* O-terminated TiN(111) (1 ML of O on the sites of the next N layer, with H on one third of the O atoms), Cl atom (bonded to Ti of the surface) of reacted ClF3 (split into Cl (on Ti), 2 × F (on Ti) and HF (with H from the slab, with no bond to the surface)), coverage 1.08 per nm²: r2SCAN ΔSCF on r2SCAN+rVV10 geometries (remark: not checked against measurements; an idealized termination; other products may be lower) work-function-corrected Cl 2p3/2 binding energy shift vs. Cl with 3 bonded F neighbours in ClF3 vapour (Φ of the adsorbate-free surface added) -11.50 eV, Cl 2p3/2 BE shift due to initial-state effects, relative to Cl with bonds to 3 F in ClF3 vapor, with the adsorbate-free surface's WF added -8.39 eV, screening contribution ΔE_scr to the Cl 2p3/2 XPS shift from Cl with 3 F nearest neighbours in ClF3 vapour, after adding the surface's pre-adsorption work function -3.11 eV
* gas-phase dissociation InH2Et → InHEt + H: PBE0-D3(BJ)//ωB97X-D3(BJ) (remark: not checked against measurements) 0 K bond dissociation energy 2.87 eV
* Al(CH3)F* → AlF* + CH3* on Al-terminated RuAl(100): harmonic transition-state theory on RPBE//rev-vdW-DF2 log₁₀ of the forward rate constant kf (s⁻¹) at 200 °C 4.9, log₁₀ of the forward rate constant kf (s⁻¹) at 300 °C 6.2, log₁₀ of the forward rate constant kf (s⁻¹) at 400 °C 7.1, 300 °C reverse rate constant per site at unit coverages, log10(k/s⁻¹) 9.0
* clean (0001) surface of cobalt, reaction Ru(EtCp)2 → C14H17Ru* + H* (by C-H scission; Ru(EtCp)2 = bis(ethylcyclopentadienyl)ruthenium) at a full inhibitor layer of aniline (bound by aniline → C6H6N* + ½ H2; 2.0 per nm²), less one molecule per cell,, 1.47 nm² cell: r2SCAN+rVV10 (remark: not checked against measurements; an unconfirmed saddle) TS energy relative to separated reactants -0.70 eV, activation energy from the adsorbed state 0.54 eV, change in transition-state energy on inhibition, inhibited minus uninhibited, most favourable site on each surface -0.09 eV
* gas-phase reaction In(iBu)3 → InH(iBu)2 + Me2C=CH2: transition-state theory on ωB97M(2)//PBE0-D3(BJ) (remark: not checked against measurements) log10 of the high-pressure-limit unimolecular rate constant k∞ in s⁻¹ at 200 °C -1.7, log10 of the high-pressure-limit unimolecular rate constant k∞ in s⁻¹ at 300 °C 0.8, log10 of the high-pressure-limit unimolecular rate constant k∞ in s⁻¹ at 400 °C 2.6
* wurtzite Al0.67Sc0.33N with Zn on 2.08% of the cation sites and O on 2.08% of the anion sites, stress-free, one quasi-random Al31Sc16ZnN47O cell: r2SCAN+rVV10 mean basal-plane Born effective charge of Al (⊥ c) 2.64 e, mean transverse (Born) effective charge Z*T of Al for displacement and polarization along c 2.78 e, mean basal-plane Born effective charge of Sc (⊥ c) 2.98 e, mean transverse (Born) effective charge Z*T of Sc for displacement and polarization along c 3.30 e, mean basal-plane Born effective charge of Zn (⊥ c) 1.83 e, mean transverse (Born) effective charge Z*T of Zn for displacement and polarization along c 1.81 e
* monoclinic HfO2 (P21/c), S on O's site, on the O site with 3 Hf neighbours at a mean 2.08 Å, net spin 0 μB at charge +8 and 1 μB at charge +7: HISS (remark: it has rearranged away from the named sites; the same atoms are lower as another defect; one charge is never the lowest (negative U); an unsure charge correction; one vibration describes it poorly; such values missed their lab check) Huang–Rhys factor on the q = +8 potential energy surface, starting from the q = +7 structure 94, energy of the effective phonon mode at charge +8, 1D configuration coordinate for the +8/+7 transition 33 meV, Huang–Rhys factor on the q = +7 potential energy surface, starting from the q = +8 structure 76, energy of the effective phonon mode at charge +7, 1D configuration coordinate for the +8/+7 transition 34 meV
* pristine iridium (111) substrate, O atom (bonded to O, and to Ir of the surface; one of 2 alike) of intact adsorbed O3, coverage 0.98 per nm²: PBEsol ΔSCF on r2SCAN+rVV10 geometries (remark: at best metastable, as a reacted form is lower) O 1s core-level binding energy relative to EF (calibrated against one experimental peak) 530.76 eV
* a shorted capacitor of polar (Pca21) Hf0.5Zr0.5O2 (001) between Mo(110) electrodes, 8 cation planes thick, ordered alloy, at -2% biaxial strain, bcc Mo strained to fit the film, abrupt single-domain model, polarization counted from cubic fluorite: LDA on r2SCAN+rVV10 geometries (remark: not checked against measurements) electric field across the film thickness (negative when opposing the polarisation) 0.4 MV/cm
* β-Si3N4, P dopant on a Si site neighboring a N vacancy defect, in its lowest form at each charge: DFT-r2SCAN (remark: not checked against measurements) (+2/0) transition level above the valence band 1.14 eV, shift per unit pressure of the (+2/0) defect level measured from the valence band edge, ET − EV -6 meV/GPa, pressure dependence of the (+2/0) level depth below EC, d(EC − ET)/dP 20 meV/GPa
* complex formation in water (C2H4NO2⁻ + [Ru(H2O)6]³⁺ ⇌ [Ru(C2H4NO2)(H2O)4]²⁺ + 2 H2O), ligand, in any protonation state: acetohydroxamate: r2SCAN-D4/SMD//B3LYP-D4 with 12 explicit outer waters (remark: the same calculation in ωB97M-V/SMD missed its lab check; the method's mean absolute error on like measurements is 1.9 log units) log10 of the stability constant at 25 °C 14.4
* a-SiO2 (OH coverage 4.1 nm⁻²) after O-H(surf) + Ru(PhEt)(Et-chd)(g) → O-Ru(PhEt)(Et-chd·H)(surf), reaction Ru(PhEt)(Et-chd·H)* + H2 → RuH(PhEt)* + Et-chd·H2, 1.45 nm² cell, gas at 10 Pa: transition-state theory on rev-vdW-DF2//r2SCAN+rVV10 (remark: not checked against measurements; a higher saddle may lie on the way; a lower path may exist; one patch of a glass that a learned potential made; the precursor's own reaction is doubtful; the slab has a lower form) log10 of the net rate per site in s⁻¹ at 150 °C, for this reaction in the absence of competing ones -6.4, log10 of the net rate per site in s⁻¹ at 250 °C, for this reaction in the absence of competing ones -4.5, log10 of the net rate per site in s⁻¹ at 350 °C, for this reaction in the absence of competing ones -3.2, log10 of the net rate per site in s⁻¹ at 450 °C, for this reaction in the absence of competing ones -2.3
* decomposition of adsorbed SiH2N(C(CH3)(NCH(CH3)2))(CH(CH3)2) to adsorbed SiHN(C(CH3)(NCH(CH3)2))(CH(CH3)2) and an adsorbed hydrogen atom on the Co/Si-terminated (110) surface of CoSi2: harmonic transition-state theory on RPBE//rev-vdW-DF2 log₁₀ of the forward rate constant kf (s⁻¹) at 200 °C 13.0, log₁₀ of the forward rate constant kf (s⁻¹) at 300 °C 13.1, log₁₀ of the forward rate constant kf (s⁻¹) at 400 °C 13.1, 300 °C reverse rate constant per site at unit coverages, log10(k/s⁻¹) 12.7
* 2nd TS of In-N scission in InN wet etching (etchant HBr, water solvent, cluster model In(OH)2(H2O)-NH2), 3 further explicit waters, etchant at 1 mol/L, its parts already together, a path on which the metal first binds the new group; at this point: In-N breaks: B3LYP-D4/C-PCM length of the In–N bond to the leaving group 3.148 Å, unsigned wavenumber of the imaginary mode 110 1/cm
* dissociative attachment process e + ZnBrI → I + ZnBr⁻ in the gas phase: PBE0-D3(BJ)//ωB97X-D3(BJ) (remark: not checked against measurements) thermodynamic threshold energy at 0 K 1.07 eV
* amorphous form of InGaZnO4, Zn atom (neighbours O at 1.95, 1.99, 2.05 and 2.13 Å; H at 1.69 Å; nearest metal Ga at 2.89 Å; 1.69 Å from the defect) at interstitial H (charge -1; as H on metal; nearest metals Zn at 1.7 Å, In at 1.8 Å, Ga at 2.9 Å, Zn at 3.0 Å and In at 3.2 Å): r2SCAN ΔSCF (remark: not checked against measurements; a learned potential made the glass; usually not the lowest form at this charge; includes a lasting rearrangement of the glass; without the cell's charged background, about 0.2 eV higher per unit of positive charge) Zn 2p core-level binding energy shift relative to the Zn average in the defect-free film -0.48 eV
* the reaction cyclo[CCCCHCHCH]* → CCHCHCHCC* on Mo(321): optB88-vdW//rev-vdW-DF2 (remark: not checked against measurements) ΔrE for separately adsorbed species -0.93 eV
* the gas-phase ion-pair formation e⁻ + SnEtCl3 → SnEtCl2⁺ + Cl⁻ + e⁻: ωB97M-V//ωB97X-D3(BJ) (remark: not checked against measurements) thermodynamic threshold energy at 0 K 7.83 eV
* an adlayer of CH3 on Si/Ti-terminated Ti5Si3(0001), 1.44 nm² cell: rev-vdW-DF2 (remark: not checked against measurements; the surface itself rearranges) coverage-averaged adsorption energy at 11.8/nm², per adsorbate, negative when stable -1.53 eV
* In-Ga-Zn oxide (amorphous, 1:1:2 metal atomic ratio), O atom (bonded to 1 In and 3 Zn at 2.02 to 2.17 Å), defect-free, quenched sample 2: r2SCAN with semicore states (remark: such values missed their lab check; a learned potential made the glass) oxygen-17 quadrupolar coupling C_Q 1.69 MHz
* electron-impact fragmentation of BHI2 gas into the cation BHI⁺ and the atomic anion I⁻: r2SCAN-D4//ωB97X-D3(BJ) (remark: not checked against measurements) thermodynamic threshold energy at 0 K 7.90 eV
* 4H-SiC:Ge (P63mc, [Ge] = 1.0×10²¹ cm⁻³, 2.08% of Si sites), periodic array of neutral dopants, site beside 4 C (hexagonal), at the undoped r2SCAN lattice, site symmetry 3m: DFT-r2SCAN (remark: not checked against measurements; another form is close in energy, and other methods may prefer it) average distance from Ge to its nearest neighbors 1.960 Å, shortest nearest-neighbour bond length at the germanium atom 1.958 Å, longest bond length around Ge 1.966 Å, deviation of the germanium position from the ideal site 0.00 Å, mean nearest-neighbour distance at the substitution site in the pristine host 1.888 Å, mean lattice strain Δa/a on cell relaxation 0.103 %
* Al(CH3)BrCl adsorbed on Al-terminated Al3Ta(110): optB88-vdW//rev-vdW-DF2 (remark: the same calculation in rev-vdW-DF2 missed its lab check) adsorption energy E_ads (negative = bound) -2.04 eV, formation energy w.r.t. Al(s) + HBr(g) + CH4(g) + HCl(g) + H2(g) -3.80 eV
* wurtzite Zn0.67Mg0.33O doped with Ce (4.17% of cation sites), charge-compensated by cation vacancies (4.17% of cation sites), stress-free, one quasi-random Zn28Mg16Ce2O48 cell: DFT-HSE06 (remark: not checked against measurements) kt^2 12.8 %